## B2CuLaRu [I-4m2]
PET-OMat-S (machine-learned potential) results
bulk modulus B: 122 GPa

## Sc2MoZn5 [I4mm]
PET-OMat-S (machine-learned potential) results
bulk modulus B: 92 GPa